* K<sub>3</sub>ZnH<sub>5</sub> (I4/mcm): HSE06@PBE calculated widest gap near the Fermi level 4.803 eV, calculated gap between filled and empty levels 4.803 eV
* PbZnO<sub>2</sub> (P4mm), atomically thin sheet, 4 layers: LDA (remark: doubtful) work function 4.5 eV
* Heusler LiAg<sub>2</sub>In(110) surface (Fm-3m), 4.7 Å film: PBE density of states within about 0.2 eV of the Fermi level 0.605 states/eV per atom
* wurtzite CdS (P63mc), neutral Cd vacancy, 36-atom cell, S-rich: LDA (remark: doubtful: it includes the strain energy of another functional's geometry) formation energy 3.0 eV
* ordered WSe<sub>1.5</sub>S<sub>0.5</sub> (Cm), atomically thin sheet, 1 layer: HSE06@PBE (remark: doubtful) ionization energy 5.6 eV
* Mg6P3BrCl2 (R32): PBE volume 25 Å³ per atom
* GeSi<sub>2</sub>O<sub>6</sub> (C2): rigid-ion Morse (force field) volume 14 Å³ per atom
* Fe<sub>3</sub>CoPdNi (P4mm), Al on the Fe site (site 5 of 6), 16.7% Al: LDA density of states within about 0.4 eV of the Fermi level 0.991 states/eV per atom, spin polarisation near the Fermi level -41.26 %, net spin moment of the cell 17.26 μB, largest spin moment on one atom 2.790 μB